{"compound": "Ti(NMe2)4 adsorbed on hydroxylated monoclinic ZrO2(-111), with 4.5 bridging OH per nm²", "system": "coverage 0.75 per nm², intact", "method": "r²SCAN+rVV10", "remark": "a bond of the surface opens", "shortest bond length between an N atom of the adsorbate and an Zr atom of the surface [Å]": 2.38, "shortest bond length between an Ti atom of the adsorbate and an O atom of the surface [Å]": 2.42, "O-H(surf)···N hydrogen bond length (shortest, H···N) [Å]": 1.96, "largest Δr(Ti–N) upon adsorption [Å]": 0.134, "largest Δr(C–N) upon adsorption [Å]": 0.032, "largest Δr(C–H) upon adsorption [Å]": -0.014}